Computed values

MgMnBi2S4Br2 (C2/m, no. 12), neutral missing Br atom, 30-atom supercell / LDA (remark: not the ground state; doubtful: the moment doesn't fit the electron count, so bands are partly filled on this k-mesh) / calculated largest gap near E_F 0.541 eV / calculated occupied-unoccupied gap 0.000 eV
AuAl7 (Fm-3m, no. 225), Zn at the Al position (next to 12 Al), site fraction 1/56 / r2SCAN / energy of substitution 0.3 eV
ordered Al2.5Ga0.5NAs2 (Cm, no. 8) / r2SCAN / atomic volume 18 A^3/atom
Co2B (I4/mcm, no. 140), (100) surface, 9.8 Å thick film / PBEsol / surface formation energy 3.6 J m⁻²
InGa2P3 (R3, no. 146), neutral P-on-Ga antisite defect (site 1 of 2), 24-atom supercell, elemental reference states / r2SCAN / defect formation energy 2.6 eV
Zr2RuGa8 (P4/mmm, no. 123), Cd at the Ga position (site 2 of 3), site fraction 1/32 / r2SCAN / cell parameter a 4.165 angstrom / c-axis length 10.81 angstrom / average bond length at the dopant site (12 nearest neighbors) 2.958 angstrom / lattice volume change on a per-atom basis 0.562 %
ordered Ta0.1Nb0.9 (P4/mmm, no. 123) / r2SCAN / atomic volume 18 A^3/atom
Pd2Au5Ag2 (C2/m, no. 12) / SOGGA / ΔE_f -0.1 eV per atom
Y2CBr2 (R-3m), sheet, 3 layers / r2SCAN+D3(BJ) / energy of cleavage 0.3 J m⁻²
Nb3W2Mo4 (P-3m1, no. 164) / HISS / calculated E_g 0.0 eV
CdZn4SSe4 (I-4m2) / PET-MAD-S 1.6 (machine-learned potential) / lowest optical phonon frequency at Γ (imaginary shown as negative) 40.84 1/cm
2H-MoS2 (P6_3/mmc, no. 194), Hf at the Mo position, 25% Hf substitution / r2SCAN+D3(BJ) / cell parameter a 3.257 angstrom / c-axis length 12.31 angstrom / average bond length at the dopant site (6 nearest neighbors) 2.485 angstrom / lattice volume change on a per-atom basis 5.357 %